First-principles data

Hf₄InTe₈ (R3̄m, no. 166), neutral indium self-interstitial (Inᵢ), 26-atom cell, from the pure elements / HSE06 (remark: doubtful: it includes the strain energy of another functional's geometry) / energy of formation: 0.63 eV
ordered Mg₀.₅Zn₀.₅VO₃ (Amm2, no. 38) / PBEsol / G_VRH: 31.74 GPa / Hill-averaged Young's modulus: 87.72 GPa / highest Γ-point phonon frequency of the simulation cell: 986.8 1/cm / largest single-site spin moment (m_max): 1.007 μB / mixing enthalpy with respect to Cmcm MgVO₃ and Cmcm ZnVO₃: -0.769 meV/atom / Hill-averaged Poisson ratio: 0.382